Simulation summary

## TaNb3Al12 [P2/m], neutral Nb-on-Al antisite (site 6 of 6), 32-atom cell
GGA-PBEsol results
density of electronic states g(E) within roughly 0.4 eV on either side of the Fermi level: 0.266 states/eV per atom

## YHfZn2 [P4/mmm]
GAM results
density of electronic states g(E) within roughly 0.4 eV on either side of the Fermi level: 0.689 states/eV per atom

## BaSr2Mn2Si4O14 [C2], neutral Si vacancy (site 2 of 2), 46-atom cell
r²SCAN+rVV10 results
net magnetic moment of the simulation cell (spin only): 14 μB
highest spin magnetic moment among all atomic sites: 3.385 μB

## orthorhombic Zr₂IrCo [Cmcm]
GGA-PBEsol results
density of electronic states g(E) within roughly 0.4 eV on either side of the Fermi level: 0.607 states/eV per atom
G_VRH: 56.28 GPa
polycrystalline Young's modulus (Hill): 152.8 GPa
Poisson's ratio (Hill): 0.358
longitudinal sound velocity v_l (polycrystalline): 4.898 km/s
transverse acoustic velocity v_T in polycrystalline form: 2.305 km/s

## orthorhombic Ga₇P₄As₃ [Imm2], Al_Ga (next to 3 As and 1 P), 1 in 14
PET-OMAD-S (machine-learned potential) results
substitution energy: -0.23 eV

## trigonal K₂BaMnV₂O₈ [P3̄m1], Va_O⁰ (2-fold site), 28-atom cell
HSE results
calculated largest gap near E_F: 1.883 eV
calculated energy gap between occupied and unoccupied states: 1.883 eV
net magnetic moment of the simulation cell (spin only): 10 μB
highest spin magnetic moment among all atomic sites: 4.188 μB

## tetragonal MgZrRh [P4/nmm], Pb_Mg, 1 in 18
GGA-PBEsol results
density of electronic states g(E) within roughly 0.4 eV on either side of the Fermi level: 0.587 states/eV per atom

## trigonal Hf₃VAl₂C₂ [P3m1], Va_Al⁰ (next to 6 Al and 6 Hf), 32-atom cell
vdW-DF-cx results
density of electronic states g(E) within roughly 0.4 eV on either side of the Fermi level: 0.535 states/eV per atom
spin polarization near E_F: 2.04 %
highest spin magnetic moment among all atomic sites: 0.073 μB

## NiAuIn2 [P-3m1]
MS0 results
density of electronic states g(E) within roughly 0.2 eV on either side of the Fermi level: 0.394 states/eV per atom
⟨v_F⟩: 9.108 10⁵ m/s

## orthorhombic ZrGe₂Si₃N₈ [Imm2], As_N (next to 1 Ge and 3 Si), 1 in 16
r²SCAN results
lattice parameter a: 5.810 Å
b: 5.979 Å
c-axis lattice parameter: 8.352 Å
average distance from the dopant site to its 4 nearest neighbors: 2.283 Å
relative change in volume per atom: 6.009 %

## tetragonal Hf₄CN [I4₁md], (1 1 0) surface plane, 10.7 Å film
HSE results
density of electronic states g(E) within roughly 0.2 eV on either side of the Fermi level: 0.468 states/eV per atom

## Pb4GeTe5 [I4], (110) surface, 7.1 Å film
HSEsol results
electron affinity χ: 3.32 eV

## orthorhombic Mg₅In₆Al [Immm], Al_Mg⁰ (site 3 of 3), 36-atom cell
r²SCAN results
density of electronic states g(E) within roughly 0.4 eV on either side of the Fermi level: 0.380 states/eV per atom

## monoclinic MoBrCl₃ [C2/m]
HSE results
calculated VBM–CBM gap: 0.97 eV

## monoclinic SnGe₂SiSe₈ [P2], In_Ge (site 2 of 2), 1 in 8
GGA-PBEsol results
remark: doubtful: the moment doesn't fit the electron count, so bands are partly filled on this k-mesh
net magnetic moment of the simulation cell (spin only): 0.735 μB
highest spin magnetic moment among all atomic sites: 0.057 μB

## chalcopyrite ZnSnN₂, (1 1 0) surface plane, 6.7 Å film
r²SCAN results
surface energy per unit area: 1.67 J m⁻²

## monoclinic NbSn₂PtS₈ [P2/m]
rVV10 results
density of electronic states g(E) within roughly 0.4 eV on either side of the Fermi level: 0.313 states/eV per atom
G_VRH: 20.46 GPa
polycrystalline Young's modulus (Hill): 52.29 GPa
Poisson's ratio (Hill): 0.278

## Fe2Ni7 [P-62m], neutral Fe vacancy, 27-atom cell, Ni-rich
MACE-MPA-0 (machine-learned potential) results
formation energy E_f: 1.06 eV

## SrWO₄, (010)-cut slab, about 12 Å thick (on the ordered crystal's own axes), with Se for the outermost O
TASK results
calculated min. direct gap: 1.741 eV

## monoclinic Pd₅Ag₇ [C2/m], (1 0 0) surface plane, 6.4 Å film
SevenNet-0 (machine-learned potential) results
surface energy per unit area: 1.19 J m⁻²

## cubic CaYIr [F4̄3m], (1 1 0) surface plane, 7.1 Å film
N12-SX results
remark: doubtful: the gap is so narrow that the bands may be crossed or inverted
calculated min. direct gap: 0.136 eV

## monoclinic ZrICl [C2/m]
HISS results
calculated min. direct gap: 1.229 eV

## orthorhombic Mg₃V₂O₈ [Cmce], Na_Mg (site 2 of 2), 1 in 6
HSE results
substitution energy: 5.04 eV

## Hf₃S₃Se₂Te, two-dimensional crystal
HSE results
remark: doubtful
electron affinity χ: 4.72 eV